[r2SCAN+rVV10] slab model of the monoclinic ZrO2 (001) surface (P21/c, free-standing, 5 cation layers), bare (remark: not checked against measurements): distance between cation planes 1 and 2, counting inward from the surface (average of top and bottom faces) = 2.660 Å, distance between cation planes 2 and 3, counting inward from the surface (average of top and bottom faces) = 2.657 Å
[r2SCAN+rVV10] polar o-phase (Pca21) Hf0.5Zr0.5O2 (011) film with 3 layers of metal ions and vacuum on both sides, polar axis c, Hf and Zr in alternate planes, bare, faces named by its polarization as cut (remark: not checked against measurements; the film left that phase as it relaxed, and what it became depends on the search): cation layer 1–2 spacing (numbering from the +P face) = 1.773 Å, cation layer 2–3 spacing (numbering from the +P face) = 1.577 Å
[r2SCAN+rVV10] slab model of the monoclinic HfO2 (010) surface (P21/c, free-standing, 6 cation layers), at -3% biaxial strain, bare (remark: not checked against measurements): distance between cation planes 1 and 2, counting inward from the surface (average of top and bottom faces) = 2.452 Å, distance between cation planes 2 and 3, counting inward from the surface (average of top and bottom faces) = 2.700 Å, distance between cation planes 3 and 4, counting inward from the surface (average of top and bottom faces) = 2.631 Å